First-principles data

| compound | symmetry | system | method | result |
|---|---|---|---|---|
| Rb2ZnO2 | Ibam | fixed K2ZnO2 cell | GW (G0W0 from r2SCAN) | computed smallest direct gap 4.541 eV |
| TaZnAl2 | P4/mmm | - | r2SCAN+rVV10 | volume 15.2 Å³ per atom |